Simulation summary

NiCoMn2O6 (space group R3) by r²SCAN+U -> volumetric mass density 5.61 g cm⁻³, energy relative to competing phases 1 meV per atom
K3MoO3F3 (space group R3) by r²SCAN -> volumetric mass density 3.10 g cm⁻³, energy relative to competing phases -35 meV per atom, cohesive energy of the solid 4.61 eV per atom
Li4AlH3O2 (space group R-3m) by r²SCAN+D4 -> volumetric mass density 1.89 g cm⁻³, energy relative to competing phases 6 meV per atom
dicalcium nitride (space group R-3m) by r²SCAN -> volumetric mass density 2.17 g cm⁻³, energy relative to competing phases -80 meV per atom, cohesive energy of the solid 3.88 eV per atom, D(E_F) 0.26 per eV per atom
InSi2SCl (space group P3m1) by vdW-DF3-opt2 -> volumetric mass density 3.22 g cm⁻³, energy relative to competing phases 82 meV per atom
Sr3Al2N4 (space group Pnna) by r²SCAN -> volumetric mass density 4.39 g cm⁻³, energy relative to competing phases -31 meV per atom, cohesive energy of the solid 4.74 eV per atom [experiment: Sr3Al2N4 (orthorhombic): density = 4.38 g/cm³ (single crystal, calculated from lattice parameters)]
TiMoGeB2 (space group P3m1) by r²SCAN -> volumetric mass density 6.88 g cm⁻³, energy relative to competing phases 100 meV per atom, cohesive energy of the solid 5.94 eV per atom, D(E_F) 0.27 per eV per atom
potassium tetrabromoplatinate(II) (space group P4/mmm) by rev-vdW-DF2 -> volumetric mass density 4.27 g cm⁻³, energy relative to competing phases 40 meV per atom
Ca3SnSe4 (space group Pm-3m) by r²SCAN+rVV10 -> volumetric mass density 4.41 g cm⁻³, energy relative to competing phases 14 meV per atom, cohesive energy of the solid 4.47 eV per atom
Nd4CN3 (space group Pm-3m) by r²SCAN+rVV10 -> volumetric mass density 7.51 g cm⁻³, energy relative to competing phases 136 meV per atom, D(E_F) 0.36 per eV per atom
CsCl-type YAu by r²SCAN -> volumetric mass density 10.30 g cm⁻³, energy relative to competing phases 41 meV per atom, cohesive energy of the solid 4.69 eV per atom, D(E_F) 0.51 per eV per atom
BiScO4 (space group I4_1md) by r²SCAN -> volumetric mass density 6.79 g cm⁻³, energy relative to competing phases 40 meV per atom, cohesive energy of the solid 5.07 eV per atom